DFT results

Task: estimate the r²SCAN+rVV10 shifted to the HSE06 gap result for GdCl3 in Cmcm.
Answer: RI at 589 nm (along a) 1.99, refractive index n along [010] at λ = 589 nm 1.90 and n_c(589 nm) 1.95

Task: estimate the r²SCAN shifted to the HSE06 gap result for SbO2(OH) in Fdd2.
Answer: RI at 589 nm (along a) 1.71, refractive index n along [010] at λ = 589 nm 1.69 and n_c(589 nm) 1.69

Q: What does r²SCAN shifted to the HSE06 gap give for Na2LiB5P2O14 in P21/m?
A: The refractive index n along [010] at λ = 589 nm is 1.48, the refractive index (589 nm, 23° from c) is 1.51 and the n (λ = 589 nm, E at 49° to a) is 1.51.

Q: What does r²SCAN+U+rVV10 shifted to the HSE06 gap give for CsTlVCl6 in C2?
A: The n (λ = 589 nm, E at 9° to a) is 1.96, the principal refractive index at 589 nm (axis nearly normal to the ab plane) is 2.00 and the refractive index n along [010] at λ = 589 nm is 2.43.

Task: estimate the r²SCAN+rVV10 shifted to the HSE06 gap result for Na2BaOTe in P4/mmm.
Answer: n_⊥c (λ = 589 nm) 2.20 and n_c(589 nm) 2.15

Task: estimate the r²SCAN shifted to the HSE06 gap result for YNbPt2Sn2 in Pmn21.
Answer: RI at 589 nm (along a) 5.78, refractive index n along [010] at λ = 589 nm 5.37 and n_c(589 nm) 5.51

Task: estimate the r²SCAN shifted to the HSE06 gap + spin-orbit coupling result for Tl3AtF2 in P21/m.
Answer: n (λ = 589 nm, E at 3° to a) 2.81, refractive index n along [010] at λ = 589 nm 2.86 and principal refractive index at 589 nm (axis nearly normal to the ab plane) 3.04

Q: What does r²SCAN+U shifted to the HSE06 gap give for FrWF6 in C2/c?
A: The refractive index n along [010] at λ = 589 nm is 1.56, the n (λ = 589 nm, E at 27° to a) is 1.57 and the refractive index (589 nm, 18° from c) is 1.58.

Task: estimate the r²SCAN+rVV10 shifted to the HSE06 gap result for Ba2InO3I in P4/nmm.
Answer: n_⊥c (λ = 589 nm) 2.09 and n_c(589 nm) 2.14

Task: estimate the r²SCAN shifted to the HSE06 gap result for Bi6Cr2O15 in Ccc2.
Answer: RI at 589 nm (along a) 2.28, refractive index n along [010] at λ = 589 nm 2.34 and n_c(589 nm) 2.35

Q: What does r²SCAN+rVV10 shifted to the HSE06 gap give for O in Fmmm?
A: The RI at 589 nm (along a) is 1.46, the refractive index n along [010] at λ = 589 nm is 1.57 and the n_c(589 nm) is 1.70.
When O2 (solid) is measured, the refractive index is 1.25 (4 K).

Task: estimate the r²SCAN+U+rVV10 shifted to the HSE06 gap result for NiMn(OH)2Cl2 in P3m1.
Answer: n_⊥c (λ = 589 nm) 1.86 and n_c(589 nm) 1.85

Q: What does r²SCAN shifted to the HSE06 gap give for CuMoC2O4NH5 in P-1?
A: The n(589 nm) nearly ⊥ bc is 1.78, the refractive index at 589 nm in a direction 13° from the b axis is 1.87 and the refractive index (589 nm, 5° from c) is 1.94.

Task: estimate the r²SCAN shifted to the HSE06 gap + spin-orbit coupling result for Sr5Bi2Te2S6 in P-3m1.
Answer: n_⊥c (λ = 589 nm) 3.25 and n_c(589 nm) 3.27

Q: What does r²SCAN+U shifted to the HSE06 gap give for KNaCe2Br8 in P2/m?
A: The n (λ = 589 nm, E at 36° to a) is 1.63, the refractive index n along [010] at λ = 589 nm is 1.68 and the refractive index (589 nm, 39° from c) is 1.70.

Q: What does r²SCAN shifted to the HSE06 gap give for PuO2(SO4) in P21/c?
A: The n (λ = 589 nm, E at 10° to a) is 1.81, the refractive index (589 nm, 26° from c) is 1.85 and the refractive index n along [010] at λ = 589 nm is 1.86.

Task: estimate the r²SCAN+U shifted to the HSE06 gap result for SrMn(AsO4)2 in C2/m.
Answer: n (λ = 589 nm, E at 22° to a) 1.98, refractive index n along [010] at λ = 589 nm 2.00 and refractive index (589 nm, 18° from c) 2.03

Task: estimate the r²SCAN+rVV10 shifted to the HSE06 gap result for Sr2ScGaTe5 in Cmc21.
Answer: RI at 589 nm (along a) 3.44, refractive index n along [010] at λ = 589 nm 3.17 and n_c(589 nm) 3.22

Task: estimate the r²SCAN shifted to the HSE06 gap result for SrTaF6 in R-3m.
Answer: n_⊥c (λ = 589 nm) 1.42 and n_c(589 nm) 1.41

Task: estimate the r²SCAN+rVV10 shifted to the HSE06 gap result for VSbS3 in Pnma.
Answer: RI at 589 nm (along a) 3.57, refractive index n along [010] at λ = 589 nm 4.03 and n_c(589 nm) 3.37

Task: estimate the r²SCAN+rVV10 shifted to the HSE06 gap result for C16H9ClO4 in P-1.
Answer: refractive index at 589 nm in a direction 51° from the b axis 1.69, n (λ = 589 nm, E at 25° to a) 1.87 and refractive index (589 nm, 34° from c) 2.27

Q: What does r²SCAN shifted to the HSE06 gap give for PbCuScS3 in Cmcm?
A: The RI at 589 nm (along a) is 3.39, the refractive index n along [010] at λ = 589 nm is 3.27 and the n_c(589 nm) is 3.37.

Task: estimate the r²SCAN+U shifted to the HSE06 gap result for CaLaFeO4 in C2221.
Answer: RI at 589 nm (along a) 2.17, refractive index n along [010] at λ = 589 nm 2.16 and n_c(589 nm) 2.16

Q: What does r²SCAN shifted to the HSE06 gap give for CsCuBrF2 in Cmcm?
A: The RI at 589 nm (along a) is 2.14, the refractive index n along [010] at λ = 589 nm is 1.69 and the n_c(589 nm) is 2.11.

Q: What does r²SCAN+rVV10 shifted to the HSE06 gap give for CsCrP2Se2S5 in C2?
A: The principal refractive index at 589 nm (axis nearly normal to the ab plane) is 2.33, the refractive index n along [010] at λ = 589 nm is 2.52 and the n (λ = 589 nm, E at 4° to a) is 2.58.

Q: What does r²SCAN shifted to the HSE06 gap give for scheelite-type HfSiO4?
A: The n_⊥c (λ = 589 nm) is 1.96 and the n_c(589 nm) is 1.94.

Task: estimate the r²SCAN+rVV10 shifted to the HSE06 gap result for C13H9ClN2O2 in P21.
Answer: n (λ = 589 nm, E at 15° to a) 1.66, refractive index n along [010] at λ = 589 nm 2.13 and refractive index (589 nm, 11° from c) 2.73

Task: estimate the r²SCAN+rVV10 shifted to the HSE06 gap result for CsTlTe2 in I4/mcm.
Answer: n_⊥c (λ = 589 nm) 3.94 and n_c(589 nm) 4.23

Q: What does r²SCAN+rVV10 shifted to the HSE06 gap give for CsCdHSe2 in Cmme?
A: The RI at 589 nm (along a) is 2.32, the refractive index n along [010] at λ = 589 nm is 2.42 and the n_c(589 nm) is 2.52.

Task: estimate the r²SCAN shifted to the HSE06 gap result for InAlF4 in C2/c.
Answer: n(589 nm) for E ⊥ bc 1.74, refractive index n along [010] at λ = 589 nm 1.92 and n_c(589 nm) 2.06

Task: estimate the r²SCAN+U shifted to the HSE06 gap result for BaCo(CO3)F2 in P63.
Answer: n_⊥c (λ = 589 nm) 1.73 and n_c(589 nm) 1.62

Task: estimate the r²SCAN+rVV10 shifted to the HSE06 gap result for rhombohedral perovskite CsGeCl3.
Answer: n_⊥c (λ = 589 nm) 2.18 and n_c(589 nm) 2.13